DFT results

With r²SCAN, we obtain for LaMnGa4 (Cmcm) a N(EF) of 0.43 per eV per atom.